Calculated properties

## Hf₂C (space group #166)
HSE results
electronic DOS in a window of about ±0.2 eV centered on the Fermi energy: 0.504 states/eV per atom
⟨v_F⟩: 4.414 10⁵ m/s

## zincblende CdO, at 3 GPa
HSE results
calculated energy band gap: 1.01 eV
measured: CdO (phase not stated) at ambient pressure: band gap = 0.84 eV (low-temperature data where available)

## Mn₂Pt₃Cu (space group #123)
GGA-PBEsol results
formation energy: -0.32 eV atom⁻¹

## SrGaAs (space group #156)
PET-OMAD-S (machine-learned potential) results
remark: without LO-TO splitting
highest-frequency Γ mode without LO–TO splitting: 196 cm^-1

## HfPd₂Al (space group #194)
LAK results
formation energy: -0.71 eV atom⁻¹

## LaAuSi (space group #186)
vdW-DF2 results
calculated energy band gap: 0.00 eV

## TiZrTa₂Ge₂ (space group #107)
WC results
remark: doubtful: it includes the strain energy of another functional's geometry
formation energy: -0.58 eV atom⁻¹

## wurtzite AlSb (space group #186), -0.75% biaxial strain in the (0001) plane
DD-r²SCANH results
calculated min. direct gap: 1.859 eV
measured: unstrained AlSb (F-43m): smallest direct gap = 2.22 eV (300 K, optical)

## LiIn₅ (space group #123)
GGA-PBEsol results
frequency of the lowest Γ-point optical mode (negative values denote imaginary frequencies): 18.38 cm^-1

## Cd₅SSe₂Te₂ (space group #107)
LDA+SOC results
calculated energy band gap: 0.00 eV

## Ti₆HfSiC₄ (space group #187), on the lattice of Ti6AlSiC4
r²SCAN results
average nearest-neighbor distance: 2.218 angstrom
mean distance d_avg of the 12 nearest atoms from the Hf site: 3.045 angstrom

## WAlB (space group Cmcm)
GGA-PBEsol results
electron-phonon interaction constant lambda: 0.256
300 K electron mean free path: 12.11 nm

## Mg₂CoZn₂In (space group #12)
GGA-PBEsol results
electronic DOS in a window of about ±0.2 eV centered on the Fermi energy: 0.474 states/eV per atom
Voigt–Reuss–Hill shear modulus: 49.82 GPa
aggregate Young's modulus Y (VRH): 125.3 GPa
polycrystalline Poisson's ratio ν (Hill average): 0.258
polycrystalline longitudinal sound velocity: 5.059 km s⁻¹
speed of sound (shear waves, polycrystal): 2.891 km s⁻¹

## Ti₂NbGa (space group #225)
rMS-RPBEl results
average volume per atom: 16.4 A^3/atom

## LiYPtPb (space group #216)
DFT-LDA results
orientationally averaged effective hole mass (harmonic average): 0.227 m_0

## RbKLiP (space group #186)
HSE results
single-crystal elastic constant C13: 7.04 GPa
single-crystal elastic constant C33: 4.51 GPa
single-crystal elastic constant C44: 8.29 GPa
polycrystalline Poisson's ratio ν (Hill average): 0.239
polycrystalline longitudinal sound velocity: 2.807 km s⁻¹
speed of sound (shear waves, polycrystal): 1.644 km s⁻¹